Simulation summary

gaseous GeMe2(NMe2), name: (dimethylamido)dimethylgermanium by ωB97M-V without VV10//ωB97X-D3(BJ) (remark: not checked against measurements) → mean static electronic polarizability 15.1 Å³
gaseous Mg(NEt2)(OH), name: (diethylamido)(hydroxo)magnesium by ωB97M-V without VV10//ωB97X-D3(BJ) (remark: not checked against measurements) → mean static electronic polarizability 13.0 Å³
gaseous RhCp(NMe3), name: (cyclopentadienyl)(trimethylamine)rhodium by ωB97M-V without VV10//ωB97X-D3(BJ) (remark: not checked against measurements) → mean static electronic polarizability 20.6 Å³
gaseous IrH(CO)4, name: tetracarbonylhydridoiridium by ωB97M-V without VV10//ωB97X-D3(BJ) (remark: not checked against measurements) → mean static electronic polarizability 14.6 Å³
gaseous AlF(NH2)2, name: diamidofluoroaluminium by ωB97M-V without VV10//ωB97X-D3(BJ) (remark: not checked against measurements) → mean static electronic polarizability 6.19 Å³
gaseous SnH2I2, name: dihydridodiiodotin by ωB97M-V without VV10//ωB97X-D3(BJ) (remark: not checked against measurements) → mean static electronic polarizability 16.6 Å³
gaseous SiH3(nPr), name: propylsilane by ωB97M-V without VV10//ωB97X-D3(BJ) (remark: not checked against measurements) → mean static electronic polarizability 10.2 Å³
gaseous AlH2(NHMe), name: dihydrido(methylamido)aluminium by ωB97M-V without VV10//ωB97X-D3(BJ) (remark: not checked against measurements) → mean static electronic polarizability 7.74 Å³
gaseous P(NMe2)3, name: tris(dimethylamino)phosphine by ωB97M-V without VV10//ωB97X-D3(BJ) (remark: not checked against measurements) → mean static electronic polarizability 19.3 Å³
gaseous WHF5, name: pentafluorohydridotungsten by ωB97M-V without VV10//ωB97X-D3(BJ) (remark: not checked against measurements) → mean static electronic polarizability 6.85 Å³
gaseous ZrMeCl2, name: dichloro(methyl)zirconium by ωB97M-V without VV10//ωB97X-D3(BJ) (remark: not checked against measurements) → mean static electronic polarizability 13.2 Å³
gaseous ReO2Me, name: methyldioxorhenium by ωB97M-V without VV10//ωB97X-D3(BJ) (remark: not checked against measurements) → mean static electronic polarizability 8.66 Å³
gaseous Hf(SMe)4, name: tetrakis(methanethiolato)hafnium by ωB97M-V without VV10//ωB97X-D3(BJ) (remark: not checked against measurements) → mean static electronic polarizability 26.3 Å³
gaseous Ga(acac), name: (acetylacetonato)gallium by ωB97M-V without VV10//ωB97X-D3(BJ) (remark: not checked against measurements) → mean static electronic polarizability 15.8 Å³
gaseous SnMe3(O2CH), name: (formato)trimethyltin by ωB97M-V without VV10//ωB97X-D3(BJ) (remark: not checked against measurements) → mean static electronic polarizability 14.1 Å³
gaseous GeFBr, name: bromofluorogermylene by ωB97M-V without VV10//ωB97X-D3(BJ) (remark: not checked against measurements) → mean static electronic polarizability 7.97 Å³